Formula & Case & Functional & Remark & Result \\
\hline
bare TaN(100) (cubic, distorted) & reaction SiMe2(NMe2)2 → C6H17N2Si* + H* (by C-H scission, with the H going to the surface's N; SiMe2(NMe2)2 = bis(dimethylamino)dimethylsilane), cell footprint 1.54 nm² & r²SCAN+rVV10 & a structure isn't fully relaxed; the ideal slab's distortion is peculiar to this cell & r(H–N) for the bond formed, product structure 1.03 Å \\
amorphous Si3N4 with 4.3 NH2 and 4.3 NH per nm², carrying the product of N-H* + MoCp2H2 → N-MoH2(C5H5)* + CpH & reaction MoH2(C5H5)* + H2 → MoH3(C5H5)* + H* (with that H on an atom that held the fragment), cell footprint 1.16 nm² & r²SCAN+rVV10 & its edge-sharing tetrahedra may be unusually reactive; one patch of a glass that a learned potential made; the slab has a lower form & r(H–N) for the bond formed, product structure 1.02 Å; r(Mo–H) for the bond formed, product structure 1.76 Å \\